DFT results

With GGA-PBEsol, we obtain for tetragonal Cs3AuI2 [I4/mmm, #139] (on the lattice of Rb3AuI2) a mean electronic relative permittivity of 3.502, a long-wavelength refractive index (mean over directions) of 1.871 and a birefringence (extraordinary less ordinary index) of -0.002.

With EV93, we obtain for monoclinic KNaIn2Br4 [P2/m, #10] a mean electronic relative permittivity of 3.558 and a long-wavelength refractive index (mean over directions) of 1.886.

Calculations on SrGa4O7 [C2/c] with r²SCAN+D4 yield a mean electronic relative permittivity of 3.111 and a long-wavelength refractive index (mean over directions) of 1.764.

With PBEsol+D3(BJ)-ATM, we obtain for SrSnN2 [I-42d] (remark: doubtful) a mean electronic relative permittivity of 6.572 and a long-wavelength refractive index (mean over directions) of 2.563.

With LDA, we obtain for rhombohedral CdBi2HfO6 [R3, #146] a mean electronic relative permittivity of 5.812, a long-wavelength refractive index (mean over directions) of 2.411 and a birefringence (extraordinary less ordinary index) of -0.113.

With r²SCAN+D3(BJ)-ATM, we obtain for tetragonal RbLiZnSe2 [I-4m2, #119] a mean electronic relative permittivity of 4.650, a long-wavelength refractive index (mean over directions) of 2.156 and a birefringence (extraordinary less ordinary index) of -0.166.

Calculations on monoclinic PbSn2ZnS4 [Cm, #8] (-3% biaxial strain in the (100) plane) with GGA-PBEsol (remark: doubtful) yield a mean electronic relative permittivity of 13.49 and a long-wavelength refractive index (mean over directions) of 3.673.

Calculations on rhombohedral Na2PbHgCl6 [R3, #146] (+1.5% uniaxial strain along [1-100], other dimensions held) with SOGGA yield a mean electronic relative permittivity of 3.849 and a long-wavelength refractive index (mean over directions) of 1.962.